Crystal & Space group & System & Theory & Remark & Result \\
\hline
Al$_{2}$Pt & Fm$\bar{3}$m & vacancy-mediated migration of magnesium, replacing aluminum, with an aluminum-site vacancy as its partner & r²SCAN & - & q$_{Bader}$(Mg) at the transition state 1.58 e; local magnetic moment on Mg in the transition state 0 Bohr magnetons; defect relaxation volume in the saddle-point configuration 0.6 Å3; d$_{min}$(Mg-Pt) at the TS 2.62 Å; d$_{min}$(Mg-Al) at the TS 2.97 Å \\
bilayer of BiTeCl (Te-Bi-Cl from the bottom) in AbC CaB stacking & - & stacking written from the bottom layer up, anion sites capitalized & HSE06-D3(BJ) on r2SCAN+rVV10 geometries & not checked against measurements; sensitive to the layer spacing, which this method didn't relax & ΔE$_{stack}$ vs. AbC AbC 142.39 meV per unit cell \\
4H-CSi & - & H$_{\mathrm{i}}$–Be$_{\mathrm{Si}}$ complex, energetically preferred configuration in each charge state & r²SCAN & its two charges lie on unlike sites or axes; not checked against measurements & acceptor ionization energy (0/-) 0.19 eV; pressure coefficient of the (0/-1) charge transition level with respect to the valence band edge 1 meV/GPa; pressure coefficient of the depth of the (0/-1) charge transition level below the conduction band edge 2 meV/GPa \\
the reaction RhCp(CO)2* → RhCp(CO)* + CO* on Rh(211) precovered with 11.2 H per nm² & - & 1.78 nm² cell & rev-vdW-DF2 & this method missed its lab check on clean surfaces' barriers; an adsorbate's ring lies on the surface, and has nearly left its metal & energy barrier for the surface reaction from the adsorbed initial state 0.22 eV \\
amorphous In-Zn-O with In:Zn = 5:1 & - & O atom (bonded to 4 In; 2.70 Å from the defect) at an O vacancy (charge 0; the missing O was bonded to 2 In and 2 Zn; nearest metals In at 1.6 Å, Zn at 1.9 Å, In at 2.2 Å, Zn at 2.7 Å and In at 3.8 Å) & r²SCAN & not checked against measurements; a learned potential made the glass; it may ionize in a larger cell; with the core hole its sign may differ & initial-state O 1s core-level binding energy shift relative to the O average in the defect-free film 0.13 eV; initial-state chemical shift of the O 1s XPS binding energy from the same atom's defect-free value 0.24 eV \\
amorphous In-Ga-Zn oxide (In:Ga:Zn = 4:1:1) & - & O atom (bonded to 2 In and 1 Zn; 3.12 Å from the defect) at an O vacancy holding one H (charge +1; as H on metal; the missing O was bonded to 3 In and 1 Zn; nearest metals In at 2.2 Å, In at 2.3 Å, Zn at 2.5 Å, In at 2.6 Å and Ga at 3.3 Å) & r²SCAN & such values missed their lab check; a learned potential made the glass & ¹⁷O quadrupole coupling constant (C_Q) 5.40 MHz; η (EFG) 0.55 \\
clean monoclinic ZrO$_{2}$($\bar{1}$11) surface & - & reaction Zr(OiPr)* + iPrOH(g) → Zr(OiPr)2* + H* (on O) at a top Zr atom (originally bonded to 6 O), simulation cell with a 1.33 nm² cross-section parallel to the surface & rev-vdW-DF2//r2SCAN+rVV10 & not checked against measurements & ligand-uptake reaction energy -1.41 eV \\
reaction CH$_{3}$C(O)OOH + [SiF$_{3}$(BH$_{3}$)]⁻ → CH$_{3}$COOH + [SiF$_{3}$(OBH$_{3}$)]⁻ in aqueous solution & - & 1 mol dm⁻³ in pure water, undissociated forms, no explicit solvent & LC-ωPBE-D3(BJ)/SMD//B3LYP-D4 & checked against only a few measurements & Gibbs free energy of reaction at 25 °C -443.9 kJ mol⁻¹ \\
aqueous species Pb(C$_{2}$H$_{3}$N$_{3}$)$_{2}$(H$_{2}$O)$_{3}$²⁺ & - & roughly square pyramidal, singlet, ligand bound by 2 ring N, protonated at ring N ×2; ligand, in any protonation state: 1,2,4-triazole & ωB97M-V/SMD//B3LYP-D4 with no outer waters & - & energy of the highest occupied molecular orbital -10.519 eV; LUMO energy level (E$_{LUMO}$, potentially a diffuse state) 0.585 eV; continuum solvation energy -753.5 kJ mol⁻¹; dipole moment (origin at the center of mass) 7.49 D \\
Ir(acac)(CO)$_{2}$* → Ir(CO)$_{2}$* + acac* step on iridium (111) precovered with 11.2 Al per nm² & - & 1.61 nm² cell, acac: acetylacetonate & RPBE//rev-vdW-DF2 & the surface itself rearranges; a bond is so stretched that an adsorbate may be little more than its pieces; the layer rearranges into a higher form than its reference, and a lower one may exist; it may split as it lands; the search may have missed a lower arrangement of the layer; no saddle was found on the path & barrier along the proposed path, relative to the adsorbed reactant 0.17 eV \\
B$_{2}$Ti & P6/mmm & yttrium impurity atoms dissolved, chemical potentials bounded by the elemental phases or spontaneous vacancy formation, competing compounds not considered & optB86b-vdW on r2SCAN geometries & the same calculation in r2SCAN missed its lab check; may not be converged with the cell's size; this route is in doubt & equilibrium E$_{a}$ for Ti-vacancy-assisted diffusion from the ground-state site, Ti-rich 11.13 eV; equilibrium E$_{a}$ for Ti-vacancy-assisted diffusion from the ground-state site, B-rich 7.84 eV \\
pristine VN(100) & - & recoil ejection of N from the surface, PKA: N with 5 N–V bonds to the surface, depth from topmost atom: 0.09 Å, E$_{PKA}$ = 8.088 eV, direction: outward normal, cell: 0.67 nm², temperature: 0 K, one trajectory & r2SCAN molecular dynamics & - & upward displacement of the N atom at 5.2 fs 0.54 Å; upward displacement of the N atom at 10.95 fs 1.07 Å; upward displacement of the N atom at 16.74 fs 1.51 Å; upward displacement of the N atom at 26.14 fs 2.03 Å; upward displacement of the N atom at 39.63 fs 2.56 Å; upward displacement of the N atom at 56.33 fs 3.06 Å \\
amorphous Ga-Zn oxide (Ga:Zn = 5:1) & - & O atom (bonded to 3 Ga; 3.88 Å from the defect) at an O vacancy holding two H (charge +2; as one H on metal and a hydroxyl; the missing O was bonded to 2 Ga and 1 Zn; nearest metals Ga at 1.8 Å, Ga at 2.1 Å, Zn at 2.5 Å, Ga at 2.9 Å and Ga at 3.1 Å) & LAK on r2SCAN geometries & such values missed their lab check; a learned potential made the glass & ¹⁷O quadrupole coupling constant (C_Q) -4.46 MHz \\
the aqueous cleavage of the Ga-N bond of GaF2(H2O)-NHGa(OH)2(H2O) (a cluster model of GaN) by HF & - & 3 further explicit waters, etchant at 1 mol/L, a path on which the metal first binds the new group & LC-ωPBE-D3(BJ)/SMD//B3LYP-D4 & this method missed its lab check; includes the metal's uptake of water; the metal may hold too few waters; forms with a further bridge, which can be much lower, were left out & free energy of the pre-reaction complex with respect to the isolated reactants at 25 °C -10.6 kJ mol⁻¹; ΔG at 25 °C from the separated reactants to the first transition state (Ga–F bond formation with hydrogen transfer) 5.9 kJ mol⁻¹; Gibbs free energy change from the separated reactants to the bond-intact intermediate bearing a new non-water ligand on the metal center at 25 °C -19.2 kJ mol⁻¹; ΔG‡ of the second TS (Ga–N scission with H transfer, 25 °C) measured from the separated reactants 48.9 kJ mol⁻¹; relative free energy of the product complex (PC) at 25 °C, with the sum of the isolated reactants set to zero -43.0 kJ mol⁻¹ \\
wurtzite GaN & - & Mn$_{\mathrm{Ga}}$–B$_{\mathrm{Ga}}$ complex, charge -1, spin 5/2, about C1 symmetry, nucleus: Mn with 4 N at 2.07 to 2.12 Å, part of the defect and with the most spin & DD-PBE0 on HSE06 geometries & not checked against measurements & nuclear quadrupole coupling constant of ⁵⁵Mn 12.2 MHz \\
amorphous In-Ga-O with In:Ga = 1:1 & - & O atom (bonded to 1 In and 2 Ga; 2.85 Å from the defect) at an O vacancy holding one H (charge +1; as H on metal; the missing O was bonded to 2 In and 2 Ga; nearest metals Ga at 2.1 Å, In at 2.2 Å, Ga at 2.4 Å, In at 2.9 Å and In at 3.4 Å) & LAK on r2SCAN geometries & such values missed their lab check; a learned potential made the glass; the structure isn't a minimum in HSE06 & ¹⁷O quadrupole coupling constant (C_Q) 5.47 MHz \\
amorphous In-Ga oxide (In:Ga = 1:2) & - & Ga atom (bonded to 4 O at 1.83 to 1.95 Å), defect-free, quenched sample 3 & LAK on r2SCAN geometries & such values missed their lab check; a learned potential made the glass & ⁷¹Ga quadrupole coupling constant (C_Q) 22.7 MHz \\
RuTi & Pm$\bar{3}$m & vacancy-mediated migration of indium, replacing titanium, with a titanium-site vacancy as its partner & PBEsol on r2SCAN geometries & not checked against measurements; an upper bound; activation energies built on it missed their lab check & E$_{m}$ (3D) 2.60 eV; E$_{saddle}$,max (solute hops) − E$_{min}$ (solute–vacancy pair) 2.41 eV \\
cubic O$_{3}$Y$_{2}$ & - & Bi$_{\mathrm{Y}}$, Y site surrounded by 6 O atoms averaging 2.28 Å away, m$_{tot}$(q = -2) = 0 μB, m$_{tot}$(q = -3) = 1 μB, q = -3 not in its ground-state configuration & HISS & one charge is never the lowest (negative U); such barriers missed their lab check, and real ones can be far lower & classical electron trapping barrier from configuration-coordinate potential energy curves, defect charge -2 before capture 0.38 eV \\
amorphous SiOCN with 11 at.% H (Si$_{40}$O$_{40}$N$_{18}$C$_{10}$H$_{14}$ model) & - & reaction Si-N + H2S → Si-SH + H-N of one molecule with one Si-N bond, at one 1.81 Å bond picked as typical, with the attacked Si bonded to 2 O and 2 N, and the leaving N to 3 Si at angles of 106° and 127° to the bond, before the molecule comes & r2SCAN+rVV10 & the glass is a bond-switching model & atoms-in-molecules (AIM) charge on the Si undergoing attack 3.16 e; QTAIM charge of the leaving N atom -2.30 e \\
amorphous Ga-Zn-O with Ga:Zn = 1:1 & - & O atom (bonded to 2 Ga and 1 Zn; 1.47 Å from the defect) at an O vacancy (charge +2; the missing O was bonded to 3 Ga; nearest metals Ga at 1.8 Å, Ga at 2.2 Å, Ga at 2.5 Å, Zn at 2.9 Å and Zn at 3.8 Å) & r²SCAN & not checked against measurements; a learned potential made the glass; includes a lasting rearrangement of the glass; without the cell's charged background, about 0.2 eV higher per unit of positive charge; with the core hole its sign may differ & initial-state O 1s core-level binding energy shift relative to the O average in the defect-free film -0.20 eV; initial-state chemical shift of the O 1s XPS binding energy from the same atom's defect-free value 0.32 eV \\
monoclinic HfO$_{2}$ & P2$_{1}$/c & Ta$_{\mathrm{Hf}}$–Si$_{\mathrm{Hf}}$ complex, energetically preferred configuration in each charge state & HSE06 & not checked against measurements & relaxation volume in charge state +1 with the Fermi level at the valence band maximum -5.1 Å3; relaxation volume ΔV$_{rel}$ of the +1 charge state, Fermi energy at the conduction band edge -5.0 Å3; strain derivative of the defect formation energy, dE_f/dε, for biaxial tension in the (001) plane, q = +1, E$_{F}$ at the VBM 160 meV/%; strain sensitivity of the charged-state formation energy at the VBM, q = +1, uniaxial tensile stress along [100], signed per unit tensile strain 31 meV/% \\
Nb2N & P-31m & Cl trapped at a vacancy of N, the lowest of the inequivalent N sites, Cl next to 6 Nb, including the vacancy's formation, Cl taken from HCl with release of H2, removed N referred to the pure element & PBEsol on rescaled r2SCAN geometries & not checked against measurements & energy of solution ΔE$_{sol}$ (ZPE not included) 5.94 eV; energy of solution corrected for zero-point vibrations using r2SCAN frequencies 5.96 eV \\
Si$_{2}$H$_{6}$ adsorbed on the Si-terminated NbSi$_{2}$(10$\bar{1}$2) surface pre-covered by 6.5 Br nm⁻² & - & 1.53 nm² of surface per periodic cell & r2SCAN+rVV10//rev-vdW-DF2 & the same calculation in rev-vdW-DF2 missed its lab check on clean surfaces; the surface itself rearranges; an adsorbed state may be short-lived & adsorption energy (negative values indicate binding) -0.34 eV \\